| Crystal | Space group | observed | Theory | Result |
|---|---|---|---|---|
| Sr<sub>3</sub>Ni<sub>2</sub>O<sub>5</sub> | No. 71 | - | r2SCAN+U | volume 13.6 Å³ per atom |
| KAlSi | No. 194 | - | LAK | calculated least direct gap 1.07 eV |
| α-Sr<sub>2</sub>CrO<sub>4</sub> | No. 139 | - | r2SCAN+rVV10 | magnetic moment 0.00 μB per atom |
| LiCu<sub>3</sub>O<sub>4</sub> | No. 2 | - | r2SCAN meta-GGA | density 5.50 g/cm³; energy above competing phases 34 meV/atom; cohesive energy 4.07 eV/atom; states at Fermi level 0.30 per eV per atom |
| beta-NaMnO<sub>2</sub> | - | density 4.2 g/cm³ (β) | r2SCAN+U | density 4.23 g/cm³; energy above competing phases -73 meV/atom |
| YZrO<sub>2</sub>N | No. 160 | - | HSE06 hybrid DFT | calculated least direct gap 3.33 eV |
| LaIrGe<sub>3</sub> | No. 107 | - | r2SCAN meta-GGA | density 9.12 g/cm³; energy above competing phases -57 meV/atom; cohesive energy 5.31 eV/atom; states at Fermi level 0.28 per eV per atom |
| RbTlTe | No. 198 | - | r2SCAN+rVV10 | magnetic moment 0.00 μB per atom |
| Be<sub>6</sub>AsP<sub>3</sub> | No. 137 | - | r2SCAN+rVV10 | density 2.72 g/cm³; energy above competing phases 3 meV/atom; cohesive energy 3.99 eV/atom |
| RbCu<sub>2</sub>F<sub>5</sub> | No. 15 | - | r2SCAN meta-GGA | largest altermagnetic splitting 0.23 eV; mean altermagnetic splitting 0.048 eV; lead of the best altermagnetic order over the best other 4.9 meV per magnetic atom |
| Li<sub>3</sub>LuO<sub>3</sub> | No. 148 | - | HSEsol | calculated least direct gap 6.29 eV; density 5.64 g/cm³; energy above competing phases 40 meV/atom |
| Fe<sub>3</sub>NiRhIr<sub>3</sub> | No. 160 | - | r2SCAN meta-GGA | volume 13.1 Å³ per atom |